Calculated properties

hydroxylated m-HfO<sub>2</sub>(001) at a bridging OH coverage of 7.6 nm⁻², C atom (in C9H17N2Zr; bonded to 3 H and N; one of 3 alike) of the adsorbed product of the step O-H* + ZrCp(NMe2)3 → O-Zr(C5H5)(NMe2)2* + HNMe2, surface coverage 0.95 nm⁻² by PBEsol ΔSCF on r2SCAN+rVV10 geometries (remark: not checked against measurements; the product may have lower forms) -> core-level C 1s binding-energy shift (relative to C bonded to 3 H and N in gaseous ZrCp(NMe2)3) -0.65 eV
α-cristobalite SiO<sub>2</sub>(101) slab with single (Q3) silanols at a coverage of 4.9 nm⁻², C atom (in C12H21O5Ti; bonded to 3 H and C; C-C 1.49 Å) of the adsorbed product of the step O-Ti(C5Me5)(OMe)2* + O3 → O-Ti(OMe)2(C5Me5O3)* (earlier: Ti(C5Me5)(OMe)3 binds at O-H and loses OMe as MeOH), surface coverage 0.61 nm⁻² by PBEsol ΔSCF on r2SCAN+rVV10 geometries (remark: not checked against measurements; the product may have lower forms) -> core-level C 1s binding-energy shift (relative to C bonded to 3 H and C in gaseous Ti(C5Me5)(OMe)3) 0.69 eV